Simulation summary

bond-breaking step HCOOH* → HCOO* + hydrogen adatom on molybdenum (110) with a preadsorbed CO density of 10.7 nm⁻², A = 1.12 nm² by rev-vdW-DF2 (remark: not checked against measurements) -> ΔEr (each adsorbed species calculated separately) -0.89 eV
otherwise H-covered Si(001)-(2×1) with SB steps (rebonded), reaction SiH2CH3* + H* → SiH2* + CH4(g) (elimination from an adsorbed fragment; the group's CH3 leaves with the other site's H) at two neighbouring rebonded atoms at a step's foot (Si-SiH2CH3 and Si-H), surface supercell of 4.73 nm² by r2SCAN+rVV10 (remark: not checked against measurements; other bonds change too; the path's product lies well above the lowest) -> reaction energy ΔEr to the isolated products 1.23 eV, surface reaction energy excluding product desorption 1.09 eV, desorption energy E_des (gaseous product) 0.14 eV
splitting of surface-bound SiH₃F into surface-bound SiH₃ and one fluorine adatom on the nickel/silicon-terminated (010) face of NiSi (b the shortest axis, c the longest) by RPBE//rev-vdW-DF2 (remark: not checked against measurements; a pose with a barely broken bond is lower) -> ΔEr (each adsorbed species calculated separately) -0.43 eV
splitting of chemisorbed N(CH₃)₃ into adsorbed CH₃N(CH₂)CH₃ and a hydrogen adatom on Al-terminated Ni₂Al₃(101̄1) by optB88-vdW//rev-vdW-DF2 (remark: not checked against measurements) -> ΔEr (each adsorbed species calculated separately) -0.64 eV
HCOOH* → COOH* + H* on Cp-precovered Rh(111) (1.9 Cp/nm²), A = 1.57 nm² by optB88-vdW//rev-vdW-DF2 (remark: not checked against measurements; an adsorbed state may be short-lived) -> ΔEr (each adsorbed species calculated separately) -0.63 eV
CH₂CN* dissociating to CHCN* + H* on Al/Cu-terminated η2-CuAl(001) (b < c < a) by rev-vdW-DF2 (remark: not checked against measurements) -> ΔEr (each adsorbed species calculated separately) 0.31 eV
CHOH(ads) → HCO(ads) + H(ads) on HfN(100) with mixed Hf/N termination by RPBE//rev-vdW-DF2 (remark: not checked against measurements) -> ΔEr (each adsorbed species calculated separately) -1.46 eV
the reaction CH3C(CH)O* → CH3CCH* + O* on Al-terminated NiAl(100) by rev-vdW-DF2 (remark: not checked against measurements) -> ΔEr (each adsorbed species calculated separately) -0.80 eV
splitting of chemisorbed SiHI₂ into adsorbed SiI₂ and a hydrogen adatom on Si-terminated Mo₅Si₃(110) by optB88-vdW//rev-vdW-DF2 (remark: not checked against measurements) -> ΔEr (each adsorbed species calculated separately) -0.18 eV
the reaction C2H2* → CHC* + H* on Al/Cu-terminated θ-CuAl2(101) by RPBE//rev-vdW-DF2 (remark: not checked against measurements) -> ΔEr (each adsorbed species calculated separately) 0.90 eV
the reaction SiF2I2* → SiFI2* + F* on Si/Ti-terminated Ti5Si3(0001) by rev-vdW-DF2 (remark: not checked against measurements; the program warned about an electronic state; an adsorbate has partly split) -> ΔEr (each adsorbed species calculated separately) -1.56 eV
reaction Ti(N(CH3)2)Cl2* → TiCl2* + N(CH3)2* on Si-terminated C49-TiSi2(021) (axes a < c < b) by RPBE//rev-vdW-DF2 (remark: this method puts whole depositions too far uphill) -> ΔEr (each adsorbed species calculated separately) -0.12 eV
glassy AlN, reaction Al-N + CH3OH → Al-OCH3 + H-N of one molecule with one Al-N bond, at one 1.9 Å bond picked for a low transition state, with the attacked Al bonded to 4 N, and the leaving N to 5 Al at angles of 85°, 96°, 104° and 133° to the bond by r2SCAN+rVV10 (remark: this method missed its lab check on reaction energies; a learned potential made the glass; other bonds change too; the search is unsure in glasses with a metal; the attacked bond doesn't fully break) -> reaction energy relative to the gas-phase molecule and the pristine glass (negative = exothermic) 2.64 eV
CH₂CCHC* → CH₂C* + CHC* on Ir(111) precovered with 3.9 O atoms/nm², A = 1.03 nm² by RPBE//rev-vdW-DF2 (remark: not checked against measurements) -> ΔEr (each adsorbed species calculated separately) 0.48 eV
otherwise bare InP(110), reaction Cl* + H* → HCl(g) (recombinative desorption) at two bonded surface atoms (In-Cl and P-H), surface supercell of 1.47 nm² by RPBE//r2SCAN+rVV10 (remark: not checked against measurements) -> reaction energy ΔEr to the isolated products 0.99 eV, surface reaction energy excluding product desorption 1.03 eV, desorption energy E_des (gaseous product) -0.04 eV
fluorinated beta-Ga₂O₃(010), 11.6 F/nm², ligand transfer F* + Zn(CH3)2 → CH3* + ZnF(CH3), which hands CH3 to a top Ga atom (originally bonded to 3 F and 2 O), cell area 1.37 nm² by ωB97M-V//r2SCAN+rVV10 (remark: not checked against measurements; the surface is metastable, as it has a lower form) -> energy of reaction from the isolated reactants to the adsorbed products, without desorption -1.73 eV, overall reaction energy for the lowest-energy surface structure found, separated reactants to separated products -0.11 eV
the reaction SiH3N(C(CH3)(NCH(CH3)2))(CH(CH3)2)* → iPr-amd* + SiH3* on Co/Si-terminated CoSi2(110), iPr-amd: N,N'-diisopropylacetamidinate by rev-vdW-DF2 (remark: not checked against measurements; a lower, chelated state may have been missed) -> ΔEr (each adsorbed species calculated separately) -1.65 eV
N₂H₄* → 2 NH₂* on Cp-precovered Ru(101̄5) (1.8 Cp/nm²), A = 1.69 nm² by rev-vdW-DF2 (remark: not checked against measurements) -> ΔEr (each adsorbed species calculated separately) -2.37 eV
amorphous Ta2O5, reaction Ta-O + HCl → Ta-Cl + H-O of one molecule with one Ta-O bond, at one 1.89 Å bond picked for a low transition state, with the attacked Ta bonded to 5 O, and the leaving O to 2 Ta at an angle of 160° to the bond by r2SCAN on r2SCAN+rVV10 geometries (remark: the same calculation in r2SCAN+rVV10 missed its lab check on reaction energies; a learned potential made the glass; the search is unsure in glasses with a metal; the attacked bond doesn't fully break) -> reaction energy relative to the gas-phase molecule and the pristine glass (negative = exothermic) 0.39 eV
dissociation of adsorbed Si(CH₃)₃(N(C(CH₃)(NCH₃))(CH₃)) into adsorbed Me-amd and adsorbed Si(CH₃)₃ on Ni(111), Me-amd: N,N'-dimethylacetamidinate by optB88-vdW//rev-vdW-DF2 (remark: not checked against measurements) -> ΔEr (each adsorbed species calculated separately) -0.51 eV
Si(110) (rest of the surface covered with H), reaction I* + H* → HI(g) (recombinative desorption) at two bonded surface atoms (Si-I and Ge-H), simulation cell of area 1.25 nm² by rev-vdW-DF2//r2SCAN+rVV10 (remark: not checked against measurements) -> ΔE_rxn (to separated products) 2.46 eV, surface reaction energy before desorption of the gaseous product 2.15 eV, desorption energy of the gaseous byproduct 0.31 eV
otherwise hydrogen-covered 4H-SiC(0001), reaction H2O(g) → OH* + H* (dissociative adsorption) at two neighbouring top atoms (bare Si and bare Si), surface supercell of 0.98 nm² by rev-vdW-DF2//r2SCAN+rVV10 (remark: not checked against measurements; its electronic state is in doubt) -> reaction energy with the separated reactants as the zero of energy, to the product -4.03 eV
Ge(100)(2×1) with two H atoms per dimer (one on each Ge), etch step (*Ge)2GeBr2 → the surface without it + GeBr2(g) (GeBr2 leaving; once the site has reacted with 1 HBr), in-plane cell area of 1.28 nm² by r2SCAN+rVV10 (remark: this method missed its lab check on desorption) -> reaction energy for infinitely separated products 2.54 eV
organosilicate glass (SiCOH) with CH3/Si = 1/3 (Si₃₀C₁₀O₅₅H₃₀ model), reaction Si-O + CH3OH → Si-OCH3 + H-O of one molecule with one Si-O bond, attack on Si bonded to 3 O and 1 C, cleaving one typical 1.64 Å bond to O that bridges 2 Si at 132° by r2SCAN on r2SCAN+rVV10 geometries (remark: the same calculation in r2SCAN+rVV10 missed its lab check on reaction energies; the glass is a bond-switching model) -> reaction energy relative to the gas-phase molecule and the pristine glass (negative = exothermic) 0.51 eV
porous OSG low-k dielectric (SiCOH) with Si:CH3 = 3:2 (represented by Si₂₇C₁₈O₄₅H₅₄), reaction Si-O + CH3OH → Si-OCH3 + H-O of one molecule with one Si-O bond, attack on Si bonded to 3 O and 1 C, cleaving one typical 1.62 Å bond to O that bridges 2 Si at 139° by r2SCAN+rVV10 (remark: this method missed its lab check on reaction energies; the glass is a bond-switching model) -> reaction energy relative to the gas-phase molecule and the pristine glass (negative = exothermic) 0.08 eV
glassy ZrO₂, reaction Zr-O + HBr → Zr-Br + H-O of one molecule with one Zr-O bond, site-averaged over 3 representative bonds by PBE0-D3(BJ) on r2SCAN+rVV10 geometries (remark: the same calculation in r2SCAN+rVV10 missed its lab check on reaction energies; a learned potential made the glass; the search is unsure in glasses with a metal; many such bonds gave no path; at some sites the attacked bond doesn't fully break; at some sites it includes a lasting rearrangement of the glass) -> reaction energy relative to the gas-phase molecule and the pristine glass (negative = exothermic) 1.53 eV
α-quartz SiO2(10-10) with 7.6 vicinal silanols per nm², etch step (*O)3SiF + HF(g) + NH3(g) → (*O)2SiF2 + *OH + NH3(g) (HF breaking the Si-O back bond, with NH3 as the proton's relay), 1.31 nm² cell by HSE06-D3(BJ)//r2SCAN+rVV10 with a CCSD(T) cluster correction (remark: not checked against measurements; the reference surface relaxed to a lower form) -> E(separated products) − E(separated reactants) 0.23 eV, ΔE_rxn from isolated reactants to adsorbed products (before desorption) -0.08 eV